{"compound": "3C-SiC", "system": "Al dopant on a Si site adjacent to a N dopant on a C site", "method": "HSE", "net spin moment (charge 0) [μB]": 0}
{"compound": "GaAs", "system": "Mg dopant on a Ga site adjacent to a H interstitial defect", "method": "HSE", "net spin moment (charge 0) [μB]": 0, "net spin moment (charge -2) [μB]": 0}
{"compound": "β-Ga₂O₃", "system": "N dopant on an O site adjacent to a Ti dopant on a Ga site", "method": "HSE", "remark": "N_O–Ti_Ga(+5) may not be converged; the host may rearrange around N_O–Ti_Ga(+5)", "net spin moment (charge +5) [μB]": 1}
{"compound": "bixbyite In₂O₃", "system": "Sn dopant on an In site adjacent to a missing In atom", "method": "HSE", "remark": "the host may rearrange around Sn_In–v_In(+1)", "net spin moment (charge +1) [μB]": 1}